crystal & case & method & remark & ¹⁷O quadrupolar coupling constant C_Q [MHz] \\
\hline
amorphous oxide of Ga and Zn in the atomic ratio 1:2 & O atom (bonded to 1 Ga and 3 Zn at 1.91 to 2.02 Å), defect-free, melt-quenched sample 4 & r2SCAN with semicore states & such values missed their lab check; a learned potential made the glass; the sign means little, as η is near 1 & -1.54 \\
amorphous mixed oxide of indium, gallium and zinc in the atomic proportions 3:1:1 & O atom (bonded to 3 In at 2.08 to 2.17 Å), defect-free, melt-quenched sample 5 & LAK on r2SCAN geometries & such values missed their lab check; a learned potential made the glass & 4.55 \\